Computed values

When Sr3CaN2F2 in R-3m is calculated with PBEsol, the E_form is -1.96 eV/atom.
We ran HSE06 on Ti3CuAl2 in P2/m (remark: doubtful: it includes the strain energy of another functional's geometry) and found that its E_form is -0.29 eV/atom.
When Cu2WBr6 in R-3 is calculated with HSE06 (remark: doubtful: it includes the strain energy of another functional's geometry), the E_form is -0.53 eV/atom.
When YRuZn2 in I4/mmm is calculated with HSE06 (remark: doubtful: it includes the strain energy of another functional's geometry), the E_form is -0.33 eV/atom.
We ran rev-vdW-DF2 on Sc4HfCu in P4/mmm (remark: doubtful: it includes the strain energy of another functional's geometry) and found that its E_form is -0.08 eV/atom.
We ran HSE06+D3(BJ) on BiSb3S4Br4 in P1 and found that its E_form is -0.65 eV/atom.
When NiCu2Sn2 in P-6m2 is calculated with MS2 (remark: doubtful: it includes the strain energy of another functional's geometry), the E_form is -0.16 eV/atom.
We ran MACE-MPA-0 (machine-learned potential) on TiZrCGe in P-6m2 and found that its E_form is -0.78 eV/atom.
When SrAuZn2Ge in I4mm is calculated with PET-OMat-S (machine-learned potential), the E_form is -0.47 eV/atom.
When Mg2AlNbO6 in Fm-3m is calculated with SOGGA, the E_form is -2.44 eV/atom.
We ran r²SCAN+rVV10+SOC on CdHg6S7 in R3m (remark: doubtful: it includes the strain energy of another functional's geometry) and found that its E_form is -0.35 eV/atom.
When Mg5SSe4 in Immm is calculated with PET-OMat-S (machine-learned potential), the E_form is -1.27 eV/atom.